Computed values

| formula | space group | case | method | remark | result |
|---|---|---|---|---|---|
| Li₂F | P3̄m1 | uniaxial [112̄0] strain of -1.6% | PBE | - | energy relative to the unstrained cell 0.654 meV/atom; uniaxial stress, positive in tension -1.119 GPa |
| Ba₃HfTi₂O₉ | Amm2 | uniaxial [001] strain of +2% | PBE | - | energy relative to the unstrained cell 2.334 meV/atom; uniaxial stress, positive in tension 2.820 GPa |
| tetradymite-type Sb₂SeTe₂ | R3̄m | uniaxial [0001] strain of +3.6% | PBE+D3(BJ) | - | energy relative to the unstrained cell 3.760 meV/atom; uniaxial stress, positive in tension 1.087 GPa |
| Co₃Cu₂ | P3m1 | (0001) plane strained biaxially by -1% | PET-OMat-S (machine-learned potential) | - | energy relative to the unstrained cell 2.719 meV/atom; mean in-plane stress, positive in tension -3.982 GPa |
| RuV₂NbO₈ | Cm | uniaxial [001] strain of +0.75% | PET-OMat-S (machine-learned potential) | - | energy relative to the unstrained cell 0.432 meV/atom; uniaxial stress, positive in tension 1.385 GPa |
| magnesium germanium nitride | P3m1 | biaxially strained by +1% in the (0001) plane, cell otherwise fixed | PET-MAD-S 1.6 (machine-learned potential) | - | energy relative to the unstrained cell 2.566 meV/atom; mean in-plane stress, positive in tension 3.363 GPa |
| CdZn4S4Te | R3m | +2% biaxial strain in the (0001) plane | Stillinger-Weber (force field) | - | energy relative to the unstrained cell 10.32 meV/atom; mean in-plane stress, positive in tension 3.533 GPa |
| Nb6BiSb | Pm-3 | +3% shear strain between [001] and [110] | PET-MAD-S 1.6 (machine-learned potential) | - | energy relative to the unstrained cell 3.721 meV/atom; shear stress 2.120 GPa |
| SbPO₅ | C2/c | sheared by +3.6% between the [010] and [100] axes | LDA | - | energy relative to the unstrained cell 2.350 meV/atom; shear stress 1.745 GPa |
| SnZnSSe | - | 2D form, +2% in-plane uniaxial strain perpendicular to the shortest lattice vector | PET-MAD-S 1.6 (machine-learned potential) | doubtful: it relaxed to a cell whose proportions differ from the given one's by over 8% | energy relative to the unstrained cell 0.368 meV/atom; uniaxial stress, positive in tension 0.107 N/m |
| ordered Zr₀.₅Ti₀.₅O₂ | I4₁/amd | (100) plane strained biaxially by +0.5% | rigid-ion Morse (force field) | - | energy relative to the unstrained cell 0.488 meV/atom; mean in-plane stress, positive in tension 1.192 GPa |
| Ba₂Fe₄P₃Br₃ | Amm2 | uniaxially strained by +3% along [100], zero transverse strain | PET-OMat-S (machine-learned potential) | - | energy relative to the unstrained cell 4.366 meV/atom; uniaxial stress, positive in tension 1.833 GPa |